Computed values

hexagonal La₂O₃ in No. 164, H substitutional on O (4-fold site), 1 in 27
functional: r2SCAN
remark: doubtful
total spin moment per cell: 0.001 μ_B
highest spin magnetic moment among all atomic sites: 0.000 μ_B

YLuSc₂O₆ in No. 146, neutral Sc vacancy defect (site 2 of 2), 40-atom cell
functional: r²SCAN+D3(BJ)
total spin moment per cell: 3 μ_B
highest spin magnetic moment among all atomic sites: 0.621 μ_B

chalcopyrite ZnSnAs₂ in No. 122, Ni substitutional on Zn, 1 in 8
functional: r2SCAN
remark: doubtful: the moment doesn't fit the electron count, so bands are partly filled on this k-mesh
total spin moment per cell: 1.185 μ_B
highest spin magnetic moment among all atomic sites: 0.711 μ_B

KNbO3 in Amm2, neutral Nb-on-K antisite, 30-atom cell
functional: r2SCAN
remark: doubtful: the moment doesn't fit the electron count, so bands are partly filled on this k-mesh
total spin moment per cell: 0.815 μ_B
highest spin magnetic moment among all atomic sites: 0.455 μ_B

CsNaPH in No. 156, Ge substitutional on P, 16.7% Ge
functional: PBEsol
total spin moment per cell: 1 μ_B
highest spin magnetic moment among all atomic sites: 0.060 μ_B

NbSi7N8O4 in P1, middle pair
functional: PBEsol
total spin moment per cell: 2 μ_B
highest spin magnetic moment among all atomic sites: 0.453 μ_B
pair association energy (negative favors association): -0.306 eV

BaCoS2O8 in C2/m, neutral He interstitial, 36-atom cell
functional: vdW-DF2
total spin moment per cell: 9 μ_B
highest spin magnetic moment among all atomic sites: 2.639 μ_B

ZnS in No. 8, Ge substitutional on S (site 4 of 5), 1 in 20
functional: r²SCAN+D3(BJ)-ATM
remark: doubtful
total spin moment per cell: 0.222 μ_B
highest spin magnetic moment among all atomic sites: 0.053 μ_B